First-principles data

We ran r²SCAN on two H at a single O vacancy site in amorphous Ga Zn oxide with Ga and Zn in the atomic ratio 1:1 (remark: a learned potential made the glass; not checked against measurements) and found that its site-to-site variation (standard deviation) of the reaction energy per H, vacancy (q = 0) filled from H2 gas to give the filled vacancy (q = 0), Fermi level at CBM is 0.26 eV and its site-to-site variation (standard deviation) of the reaction energy per H, vacancy (q = +2) filled from H2 gas to give the filled vacancy (q = 0), Fermi level at CBM is 0.28 eV.

When hydrogen–vacancy complex (one H in V_O) in amorphous InGaZnO4 quenched at a rate of 270 K ps⁻¹ is calculated with HSE (remark: a learned potential made the glass; not checked against measurements), the site-to-site variation (standard deviation) of the reaction energy per H, vacancy (q = 0) filled from H2 gas to give the filled vacancy (q = +1), Fermi level at CBM is 0.30 eV and the site-to-site variation (standard deviation) of the reaction energy per H, vacancy (q = +2) filled from H2 gas to give the filled vacancy (q = +1), Fermi level at CBM is 0.50 eV.